Calculations on Ta2Mn [I4/mcm] with HISS yield a magnetic moment of 0.6 μB per atom. Calculations on ordered Cd0.25Hg0.25Zn0.5S [Cm] with HSE06 yield a theoretical smallest direct gap of 2.030 eV. Calculations on RhAsSe [P2_13] with r2SCAN+D3(BJ) yield a volume of 17 Å³ per atom. With MACE-MPA-0+D3(BJ) (machine-learned potential), we obtain for InSbSe3 [Cmc2_1] (under uniaxial strain of -3% in the [100] direction) an energy relative to the unstrained cell of 4.392 meV/atom and a uniaxial stress, positive in tension of -1.834 GPa.